Simulation summary

| crystal | system | functional | remark | result |
|---|---|---|---|---|
| reaction Pt(CO)* → Pt* + CO* on Si-terminated PtSi(011) (axes b < a < c) precovered with 12.7 Pt per nm² | A = 1.58 nm² | harmonic transition-state theory on rev-vdW-DF2 | this method missed its lab check on clean surfaces' barriers; the surface itself rearranges; the layer rearranges into a lower form than its reference; the layer has a lower arrangement that the search missed; the barrier may be too high, as the path starts above the reactants' lowest state; counts from the reactant's rearranged layer; the top may be too high, as its layer is in a higher form than the reactant's; the layer is metastable | 200 °C forward rate constant, log10(k/s⁻¹) 3.8; 300 °C forward rate constant, log10(k/s⁻¹) 5.3; 400 °C forward rate constant, log10(k/s⁻¹) 6.4 |
| the reaction RuF5* → RuF4* + F* on Ru/Si-terminated CsCl-type RuSi(110) precovered with 14.4 Si per nm² | 0.97 nm² cell | harmonic transition-state theory on rev-vdW-DF2 | this method missed its lab check on clean surfaces' barriers; an adsorbed state may be short-lived; it may split as it lands; no saddle was found on the path; may be too fast, as any rise to the separated fragments isn't counted; further bonds break past the saddle | 200 °C forward rate constant, log10(k/s⁻¹) 13.0; 300 °C forward rate constant, log10(k/s⁻¹) 13.1; 400 °C forward rate constant, log10(k/s⁻¹) 13.1 |
| the reaction Ni(tmeda)(C2H5)Cl* + H* → Ni(tmeda)Cl* + C2H6* on Al-terminated NiAl(100) | tmeda: tetramethylethylenediamine | harmonic transition-state theory on r²SCAN+rVV10//rev-vdW-DF2 | the same calculation in rev-vdW-DF2 missed its lab check on barriers; a bond is so stretched that an adsorbate may be little more than its pieces; a pose with a barely broken bond is lower; an earlier saddle may be higher | log10(k_f/s⁻¹) at 200 °C, per site at unit coverages 13.0; log10(k_f/s⁻¹) at 300 °C, per site at unit coverages 13.1; log10(k_f/s⁻¹) at 400 °C, per site at unit coverages 13.1 |
| the reaction SiH3F* → SiH3* + F* on Si-terminated ZrSi2(021) (axes c < a < b) | - | harmonic transition-state theory on rev-vdW-DF2 | this method missed its lab check on barriers; DFT didn't follow the whole path | 200 °C forward rate constant, log10(k/s⁻¹) 7.0; 300 °C forward rate constant, log10(k/s⁻¹) 7.8; 400 °C forward rate constant, log10(k/s⁻¹) 8.3; log10 of the backward rate constant in site⁻¹ s⁻¹ at 300 °C and unit coverages -0.7; log10 of the reactive uptake coefficient per gas-surface collision at T = 300 °C -3.9 |
| dissociation of adsorbed CH2CHC into adsorbed CHCHC and H on Rh(100) | - | harmonic transition-state theory on r²SCAN+rVV10//rev-vdW-DF2 | the same calculation in rev-vdW-DF2 missed its lab check on barriers | 200 °C forward rate constant, log10(k/s⁻¹) 6.5; 300 °C forward rate constant, log10(k/s⁻¹) 7.6; 400 °C forward rate constant, log10(k/s⁻¹) 8.4; log10 of the backward rate constant in site⁻¹ s⁻¹ at 300 °C and unit coverages 7.0 |
| CHC(O)CHCC* → CHCCHCC* + O* on Al/Ru-terminated RuAl(110) | - | harmonic transition-state theory on r²SCAN+rVV10//rev-vdW-DF2 | the same calculation in rev-vdW-DF2 missed its lab check on barriers; the slab's lower magnetic state isn't used | 200 °C forward rate constant, log10(k/s⁻¹) 5.2; 300 °C forward rate constant, log10(k/s⁻¹) 6.6; 400 °C forward rate constant, log10(k/s⁻¹) 7.7; log10 of the backward rate constant in site⁻¹ s⁻¹ at 300 °C and unit coverages -3.0 |
| SiCH3* + H* → CH4* + Si* on the silicon-terminated (110) surface of Mo5Si3 | - | harmonic transition-state theory on rev-vdW-DF2 | this method missed its lab check on barriers; a lower path, on which other bonds change too, may exist | log10(k_f/s⁻¹) at 200 °C, per site at unit coverages -14.2; log10(k_f/s⁻¹) at 300 °C, per site at unit coverages -9.4; log10(k_f/s⁻¹) at 400 °C, per site at unit coverages -6.0; log10 of the backward rate constant in site⁻¹ s⁻¹ at 300 °C and unit coverages -4.1 |
| elementary step Ir(hfac)(CO)2* → Ir(CF3C(O)CC(CF3)O)(CO)2* + H* on Si-precovered Ir(111) (7.4 Si/nm²) | 1.61 nm² cell, hfac: hexafluoroacetylacetonate | harmonic transition-state theory on RPBE//rev-vdW-DF2 | the surface itself rearranges; may be too fast, as any rise to the separated fragments isn't counted | 200 °C forward rate constant, log10(k/s⁻¹) -4.2; 300 °C forward rate constant, log10(k/s⁻¹) -1.0; 400 °C forward rate constant, log10(k/s⁻¹) 1.2; log10 of the reactive uptake coefficient per gas-surface collision at T = 300 °C -10.2 |
| the reaction Ru(MeCp)2* → Ru(MeCp)* + (MeCp)* on Ru(0001) precovered with 10.1 H per nm² | 1.59 nm² cell | harmonic transition-state theory on RPBE//rev-vdW-DF2 | the search may have missed a lower arrangement of the layer; DFT didn't follow the whole path; may be too fast, as any rise to the separated fragments isn't counted; the reactant is unbound in this method, so this means little | 200 °C forward rate constant, log10(k/s⁻¹) -5.5; 300 °C forward rate constant, log10(k/s⁻¹) -2.3; 400 °C forward rate constant, log10(k/s⁻¹) -0.1 |
| the reaction Ni(iPr-dad)* → Ni(CH3CH(CH3)NCHCHNC(CH3)CH3)* + H* on Al-terminated Ni2Al3(10-11) | iPr-dad: 1,4-diisopropyl-1,4-diazabutadiene | harmonic transition-state theory on optB88-vdW//rev-vdW-DF2 | the same calculation in rev-vdW-DF2 missed its lab check on barriers | 200 °C forward rate constant, log10(k/s⁻¹) 5.1; 300 °C forward rate constant, log10(k/s⁻¹) 6.5; 400 °C forward rate constant, log10(k/s⁻¹) 7.5; log10 of the backward rate constant in site⁻¹ s⁻¹ at 300 °C and unit coverages 6.6 |
| the reaction Ni(dmap)2* → Ni(dmap)* + dmap* on Ni/Si-terminated NiSi(111) precovered with 5.2 Cl per nm² | 1.54 nm² cell, dmap: 1-dimethylamino-2-propoxide | harmonic transition-state theory on rev-vdW-DF2 | this method missed its lab check on clean surfaces' barriers; the layer rearranges into a higher form than its reference, and a lower one may exist; the search may have missed a lower arrangement of the layer; a lower path may have been missed; may be too fast, as any rise to the separated fragments isn't counted | 200 °C forward rate constant, log10(k/s⁻¹) 9.1; 300 °C forward rate constant, log10(k/s⁻¹) 9.8; 400 °C forward rate constant, log10(k/s⁻¹) 10.3; log10 of the probability of reaction per impinging gas molecule at 300 °C, provided the layer does not block it 0.0 |
| the reaction Al(N(CH3)2)2(CH3)* → Al(N(CH3)2)2* + CH3* on Al-terminated D023-ZrAl3(110) | - | harmonic transition-state theory on RPBE//rev-vdW-DF2 | no saddle was found on the path | 200 °C forward rate constant, log10(k/s⁻¹) 9.6; 300 °C forward rate constant, log10(k/s⁻¹) 10.4; 400 °C forward rate constant, log10(k/s⁻¹) 11.0; log10 of the backward rate constant in site⁻¹ s⁻¹ at 300 °C and unit coverages 8.9; log10 of the reactive uptake coefficient per gas-surface collision at T = 300 °C -0.1 |
| reaction Ni(CH2CHCH2)(Cp)* → Ni(CH2CHCH)(Cp)* + H* on Si-terminated NiSi2(111) precovered with 2.6 N(CH3)2 per nm² | A = 1.15 nm² | harmonic transition-state theory on r²SCAN+rVV10//rev-vdW-DF2 | the same calculation in rev-vdW-DF2 missed its lab check on clean surfaces' barriers; may be too fast, as any rise to the separated fragments isn't counted | 200 °C forward rate constant, log10(k/s⁻¹) 0.1; 300 °C forward rate constant, log10(k/s⁻¹) 2.5; 400 °C forward rate constant, log10(k/s⁻¹) 4.2; log10 of the probability of reaction per impinging gas molecule at 300 °C, provided the layer does not block it -3.8 |
| reaction Si3H8* → SiH3SiH2* + SiH3* on Si-terminated IrSi(011) (axes b < a < c) precovered with 2.5 CH2CHCH2 per nm² | A = 1.57 nm² | harmonic transition-state theory on rev-vdW-DF2 | this method missed its lab check on clean surfaces' barriers; it may split as it lands; the layer rearranges into a higher form than its reference, and a lower one may exist; the path may rise further; only an estimate, as no saddle converged; further bonds break past the saddle | 200 °C forward rate constant, log10(k/s⁻¹) 4.2; 300 °C forward rate constant, log10(k/s⁻¹) 5.5; 400 °C forward rate constant, log10(k/s⁻¹) 6.4 |
| reaction Si2Cl6* → SiCl2SiCl3* + Cl* on Si-terminated TaSi2(10-12) precovered with 6.5 CH3 per nm² | A = 1.53 nm² | harmonic transition-state theory on rev-vdW-DF2 | this method missed its lab check on clean surfaces' barriers; the surface itself rearranges; the barrier may be too low, as DFT didn't follow the whole path; may be too fast, as any rise to the separated fragments isn't counted | 200 °C forward rate constant, log10(k/s⁻¹) 6.4; 300 °C forward rate constant, log10(k/s⁻¹) 7.6; 400 °C forward rate constant, log10(k/s⁻¹) 8.5; log10 of the probability of reaction per impinging gas molecule at 300 °C, provided the layer does not block it -5.6 |
| the reaction HfF* + H* → Hf* + HF* on Hf/N-terminated HfN(100) | - | harmonic transition-state theory on RPBE//rev-vdW-DF2 | freeing the products takes more than this barrier; a lower minimum lies just before the saddle; only an estimate, as no saddle converged; a reactant or product has no intact minimum | log10(k_f/s⁻¹) at 200 °C, per site at unit coverages -19.2; log10(k_f/s⁻¹) at 300 °C, per site at unit coverages -13.7; log10(k_f/s⁻¹) at 400 °C, per site at unit coverages -9.8 |
| CH3CCH* → CH3CC* + H* on η2-CuAl(001) (Al/Cu-terminated, axis convention b < c < a) | - | harmonic transition-state theory on r²SCAN+rVV10//rev-vdW-DF2 | the same calculation in rev-vdW-DF2 missed its lab check on barriers | 200 °C forward rate constant, log10(k/s⁻¹) -2.4; 300 °C forward rate constant, log10(k/s⁻¹) 0.3; 400 °C forward rate constant, log10(k/s⁻¹) 2.3; log10 of the backward rate constant in site⁻¹ s⁻¹ at 300 °C and unit coverages 5.0; log10 of the reactive uptake coefficient per gas-surface collision at T = 300 °C -0.4 |
| H transfer from adsorbed SiH3Cl to the surface, leaving adsorbed SiH2Cl, on Si-terminated C54-TiSi2(111) already bearing 10.3 CH3 per square nanometer | A = 1.36 nm² | harmonic transition-state theory on optB88-vdW//rev-vdW-DF2 | the same calculation in rev-vdW-DF2 missed its lab check on clean surfaces' barriers; the surface itself rearranges; the layer rearranges into a lower form than its reference; the layer has a lower arrangement that the search missed; counts from the reactant's rearranged layer; the top may be too high, as its layer is in a higher form than the reactant's; may include a further rebuilding of the surface; the barrier may be too low, as DFT didn't follow the whole path | 200 °C forward rate constant, log10(k/s⁻¹) -12.4; 300 °C forward rate constant, log10(k/s⁻¹) -8.4; 400 °C forward rate constant, log10(k/s⁻¹) -5.6 |
| AlH2Cl* dissociating to AlH2* + Cl* on Al/Cu-terminated θ-CuAl2(101) | - | harmonic transition-state theory on rev-vdW-DF2 | this method missed its lab check on barriers | 200 °C forward rate constant, log10(k/s⁻¹) 10.6; 300 °C forward rate constant, log10(k/s⁻¹) 11.0; 400 °C forward rate constant, log10(k/s⁻¹) 11.3; log10 of the backward rate constant in site⁻¹ s⁻¹ at 300 °C and unit coverages 11.2; log10 of the reactive uptake coefficient per gas-surface collision at T = 300 °C 0.0 |
| the reaction Al(N(CH3)2)3* → Al(N(CH3)2)2* + N(CH3)2* on Al/Sc-terminated Al3Sc(111) precovered with 7.9 Br per nm² | 2.03 nm² cell | harmonic transition-state theory on optB88-vdW//rev-vdW-DF2 | the same calculation in rev-vdW-DF2 missed its lab check on clean surfaces' barriers; the surface itself rearranges; the layer rearranges into a higher form than its reference, and a lower one may exist; only an estimate, as no saddle converged; may be too fast, as any rise to the separated fragments isn't counted | 200 °C forward rate constant, log10(k/s⁻¹) -10.9; 300 °C forward rate constant, log10(k/s⁻¹) -7.1; 400 °C forward rate constant, log10(k/s⁻¹) -4.4; log10 of the probability of reaction per impinging gas molecule at 300 °C, provided the layer does not block it -16.0 |
| AlI3(ads) → AlI2(ads) + I(ads) on Al3Ta(110) (Al termination, Cl precoverage 8.6 nm⁻²) | A = 1.4 nm² | harmonic transition-state theory on rev-vdW-DF2 | this method missed its lab check on clean surfaces' barriers; the surface itself rearranges; the layer rearranges into a lower form than its reference; the layer has a lower arrangement that the search missed; counts from the reactant's rearranged layer; may include a further rebuilding of the surface; may be too fast, as any rise to the separated fragments isn't counted | 200 °C forward rate constant, log10(k/s⁻¹) -1.3; 300 °C forward rate constant, log10(k/s⁻¹) 1.1; 400 °C forward rate constant, log10(k/s⁻¹) 2.8 |
| elementary step Ta(CH3O)2(NH2)(ad) → Ta(CH3O)(NH2)(ad) + CH3O(ad) on ε-TaN(10-11) terminated by N atoms | - | harmonic transition-state theory on optB88-vdW//rev-vdW-DF2 | the same calculation in rev-vdW-DF2 missed its lab check on barriers | 200 °C forward rate constant, log10(k/s⁻¹) 8.1; 300 °C forward rate constant, log10(k/s⁻¹) 9.1; 400 °C forward rate constant, log10(k/s⁻¹) 9.7; log10 of the backward rate constant in site⁻¹ s⁻¹ at 300 °C and unit coverages 5.0 |
| reaction MoHCp(CO)3* + O* → MoHCp(CO)2* + CO2* on Mo(110) precovered with 11.4 O per nm² | A = 1.75 nm² | harmonic transition-state theory on r²SCAN+rVV10//rev-vdW-DF2 | the same calculation in rev-vdW-DF2 missed its lab check on clean surfaces' barriers; a bond is so stretched that an adsorbate may be little more than its pieces; it may split as it lands; the layer rearranges into a lower form than its reference; the layer has a lower arrangement that the search missed; the barrier may be far too high, as the path may not begin at the reactant's lowest pose; the layer rearranges into a higher form than its reference, and a lower one may exist; may be too fast, as any rise to the separated fragments isn't counted | log10(k_f/s⁻¹) at 200 °C, per site at unit coverages -18.6; log10(k_f/s⁻¹) at 300 °C, per site at unit coverages -13.0; log10(k_f/s⁻¹) at 400 °C, per site at unit coverages -9.1 |
| reaction TiCpCl3* → Ti(cyclo[CCHCHCHCH])Cl3* + H* on Al-terminated Al3Ti(110) precovered with 17.1 H per nm² | A = 1.4 nm² | harmonic transition-state theory on r²SCAN+rVV10//rev-vdW-DF2 | the same calculation in rev-vdW-DF2 missed its lab check on clean surfaces' barriers; the layer rearranges into a higher form than its reference, and a lower one may exist; the surface itself rearranges; the search may have missed a lower arrangement of the layer; may be too fast, as any rise to the separated fragments isn't counted | 200 °C forward rate constant, log10(k/s⁻¹) -0.4; 300 °C forward rate constant, log10(k/s⁻¹) 1.9; 400 °C forward rate constant, log10(k/s⁻¹) 3.6 |